| Formula | Space group | Case | Method | ω<sub>log</sub> (r2SCAN, with any SOC correction) [meV] | Clean-limit London penetration depth (r2SCAN, with any spin-orbit correction) [nm] | r2SCAN superconducting coherence length in the clean limit, including any spin-orbit correction [nm] | Relative width of the superconducting gap distribution on the Fermi surface in r2SCAN, with any spin-orbit coupling correction [%] | λ⟨ω²⟩ (r2SCAN, with any SOC correction) [meV²] | J<sub>d</sub> (clean limit) [MA/cm²] |
|---|---|---|---|---|---|---|---|---|---|
| ScZrNi4B4C2 | P4mm | spin-orbit: if heavy | r²SCAN | 22.9 | 76 | 39 | 75 | 996 | 44 |